Calculated properties

bare W(110), reaction C5H13O2Si* + H2 → C5H14O2Si + H* at a full inhibitor layer of trimethoxy(propyl)silane (bound by Si(nPr)(OMe)3 → SiC5H13O2* + CH2O* + ½ H2; 2.0 per nm²), 1.48 nm² cell
functional: RPBE//r²SCAN+rVV10
remark: r2SCAN+rVV10 missed its lab check on layers' densities and losses; a higher saddle may lie on the way; the reference surface relaxed to a lower form
transition-state energy relative to the separated reactants: 0.40 eV
highest barrier measured from an on-path minimum: 0.98 eV

hydroxylated wurtzite ZnO(0001) (5.6 bridging OH/nm²), surface O atom (bonded to 3 Zn, and to In of the adsorbate; 0.1 Å below the adsorbate-free surface's top heavy atom) beside the adsorbed product of the step O-H* + InMe3 → O-InMe2* + CH4, 0.92 nm⁻² coverage
functional: r²SCAN ΔSCF on r²SCAN+rVV10 geometries
remark: its lab check passed, but had no case like this; the slab has an unscreened polarization field; the product may have lower forms
final-state relaxation term in BE(O 1s) − BE(substrate O 1s): -0.14 eV

wurtzite AlN (P63mc), Au on Al's site, in its lowest form at each charge
functional: hybrid DFT (HSE06)
remark: not checked against measurements
variation in defect formation energy with Fermi level at the top of the valence band, charge state -2, isotropic volume change of -1.5%: 229 meV
variation in defect formation energy with Fermi level at the top of the valence band, charge state -2, isotropic volume change of +1.5%: -226 meV
change in defect formation energy at -2% biaxial strain in the (001) plane for charge state -2, with the Fermi level at the VBM: 726 meV
change in defect formation energy at +2% biaxial strain in the (001) plane for charge state -2, with the Fermi level at the VBM: -821 meV
change in defect formation energy at -1% strain under uniaxial stress along [100] for charge state -2, most favorable orientation, Fermi level at the VBM: 142 meV
change in defect formation energy at +1% strain under uniaxial stress along [100] for charge state -2, most favorable orientation, Fermi level at the VBM: -149 meV

InGaZnO4 (R3m) with Nb on 11.1% of the Ga sites (1.4×10²¹ cm⁻³), crystal with Ga and Zn in separate layers, periodic array of neutral dopants, at the undoped r2SCAN lattice, site symmetry m, no spin-orbit coupling
functional: DFT (r2SCAN)
remark: the same calculation in HSE06 missed its lab check; another form is close in energy, and other methods may prefer it
rigid-band optical mass m*_opt along c of the undoped crystal at matched electron density: 0.519 m0
conductivity effective mass perpendicular to c (pristine host, rigid-band model, same electron density): 0.444 m0

isolated neutral Ga–Ir diatomic system, lowest-energy state found, with respect to the isolated atoms
functional: scalar-relativistic LDA
remark: not checked against measurements; lacks spin-orbit coupling, which matters here
V(r = 1 Å): 172.9 eV
V(r = 1.1 Å): 106.8 eV
V(r = 1.2 Å): 65.86 eV
V(r = 1.3 Å): 40.03 eV
V(r = 1.4 Å): 23.51 eV
V(r = 1.5 Å): 12.89 eV

perovskite GdScO3, (001) film at +3% biaxial strain, space group Cc, pseudocubic axes a ≤ b, single domain at 0 K and fixed strain
functional: DFT (PBEsol)
remark: not checked against measurements
average static dielectric constant: 20.4
static k value in the film thickness direction: 18.7
εs along a: 21.2
static permittivity εb: 21.3
static k value in the c direction: 18.7

C (Fd-3m), biaxial tension, εxx = εyy, σzz = 0, z ⊥ (100)
functional: DFT (r2SCAN)
interatomic distance of the C-C neighbours stretched most by the load at 22% biaxial strain: 1.754 Å
interatomic distance of the C-C neighbours stretched most by the load at 24% biaxial strain: 1.774 Å
interatomic distance of the C-C neighbours stretched most by the load at 26% biaxial strain: 1.793 Å
interatomic distance of the C-C neighbours stretched most by the load at 28% biaxial strain: 1.812 Å
interatomic distance of the C-C neighbours stretched most by the load at 30% biaxial strain: 1.831 Å
interatomic distance of the C-C neighbours stretched most by the load at 32% biaxial strain: 1.850 Å

initially bare Ni(111), after adsorbing 9.6 Cl per nm², reaction Cl(g) → Cl(surface), 0.62 nm² cell
functional: RPBE//r²SCAN+rVV10
remark: r2SCAN+rVV10 missed its lab check; its electronic state is in doubt
mean differential reaction energy over the range from zero to this coverage: -2.35 eV